Mg at the Σ9 (221)[1-10] symmetric tilt grain boundary in fcc Cu, substituting for Cu, 1.3 solute atoms per nm²
functional: r2SCAN + Landauer transport
remark: this method missed its lab check on pure metals' clean boundaries; may not be converged
specific resistance added to the clean boundary's: -0.009 fΩ m²
specific resistance: 0.240 fΩ m²
mean electron reflection probability: 21.5 %
Landauer conductance per area: 0.8947 ×10¹⁵ S/m²

w-Al0.83Sc0.17N:In with In at 12.5% of cation sites, stress-free, one quasi-random Al34Sc8In6N48 cell
functional: DFT-LDA
remark: the same calculation in r2SCAN+rVV10 missed its lab check
optical permittivity perpendicular to c: 5.22
optical permittivity along c: 5.47

plasma-free, thermal ALD of MnP-type RhSi on its own Si-terminated (011) face (indexed with b < a < c), dosing Rh(CH2CHCH2)(CO)2 before SiH2I2, doses: 10 Pa for 2 s then 100 Pa for 10 s, with 5 s purges
functional: a mean-field microkinetic model on RPBE//rev-vdW-DF2 (worse than guessing on published processes)
remark: this model missed its lab check; growth from the precursor alone may be false; the model has no sink for the precursor's carbon, so any that stays limits growth; self-limited growth, off the film's composition, with solid C favoured; not yet steady
net Rh growth per cycle (200 °C): 0.16 atoms/nm²
net Si growth per cycle (200 °C): 0.0078 atoms/nm²

hexagonal tantalum disilicide (TaSi2) (P6_222), Mn in an interstitial position (Mn(i))
functional: RPBE on r2SCAN geometries
remark: not checked against measurements
solution energy (against bulk Mn): 1.91 eV

Al(Me-amd)Cl2 adsorbed on Al-terminated θ-CuAl2(001), Me-amd: N,N'-dimethylacetamidinate
functional: detailed balance with unit sticking on rev-vdW-DF2
remark: this method missed its lab check on binding energies
log10 of the desorption rate constant in s⁻¹ (200 °C): 1.8
log10 of the desorption rate constant in s⁻¹ (300 °C): 5.3
log10 of the desorption rate constant in s⁻¹ (400 °C): 7.6

single hafnium solute atom on a substitutional site 3.9 Å below the (100) surface of palladium
functional: rev-vdW-DF2
height of Hf above the clean surface's top atoms: -3.85 Å
displacement of Hf from the lattice site: 0.03 Å
distance from Hf to the nearest Pd: 2.75 Å
Bader charge of Hf: 1.69 e
largest displacement of a host atom: 0.08 Å

gaseous ZrCl2Br⁺, singlet, cation of: bromodichlorozirconium
functional: ωB97X-D3(BJ)
Hirshfeld charge on the Zr atom: 1.00 e
Hirshfeld charge on each Cl atom: -0.02 e
Hirshfeld charge on the Br atom: 0.04 e

reaction Rh(acac)(CO)2* → Rh(CO)2* + acac* on Rh(111) precovered with 5.7 NH per nm², 1.57 nm² cell, acac: acetylacetonate
functional: harmonic transition-state theory on rev-vdW-DF2
remark: this method missed its lab check on clean surfaces' barriers; DFT didn't follow the whole path; may be too fast, as any rise to the separated fragments isn't counted
log10 of the forward rate constant in s⁻¹ (200 °C): -5.0
log10 of the forward rate constant in s⁻¹ (300 °C): -1.8
log10 of the forward rate constant in s⁻¹ (400 °C): 0.4
log10 of the reaction probability per collision from the gas (300 °C, if the layer doesn't block it): -0.2

Hf2Si2O5N2 (amorphous), reaction Si-N + H2O → Si-OH + H-N of one molecule with one Si-N bond, at one 1.69 Å bond picked as typical, with the attacked Si bonded to 3 O and 1 N, and the leaving N to 2 Si and 1 Hf at angles of 121° and 139° to the bond
functional: r2SCAN+rVV10
remark: a learned potential made the glass; other bonds change too
zero-point correction to the energy of the molecule beside the bond before it reacts (relative to the free gas and the empty glass): 0.13 eV

SiH3F* → SiH2F* + H* on the Si/Ti-terminated C54-TiSi2(131) surface (lattice parameters a < b < c)
functional: optB88-vdW//rev-vdW-DF2
remark: not checked against measurements
reaction energy (each species adsorbed separately): -0.46 eV

polar orthorhombic (Pca21) Hf0.5Zr0.5O2 with Lu on 3.12% of the cation sites and Ta on 3.12% of the cation sites, stress-free, one quasi-random Hf15Zr15LuTaO64 cell
functional: r2SCAN+rVV10
remark: not checked against measurements
Hill bulk modulus: 218 GPa
Hill shear modulus: 114 GPa

amorphous InGaZnO4 of low density (5.24 g/cm³), O atom (of a hydroxyl; neighbours Zn at 1.99 Å (which has 4 O), In at 2.19 Å (4 O); H at 0.968 Å; 0.97 Å from the defect) at interstitial H (charge -1; as a hydroxyl; nearest metals In at 2.6 Å, Zn at 2.6 Å, Ga at 3.0 Å, Ga at 3.0 Å and Ga at 3.1 Å)
functional: LAK ΔSCF on r2SCAN geometries
remark: a learned potential made the glass; metals trap two of the electrons, and in HSE06 such forms are almost never as stable as charge +1; without the cell's charged background, about 0.2 eV higher per unit of positive charge
core-level O 1s binding-energy shift (relative to its element's mean in the defect-free film): 0.82 eV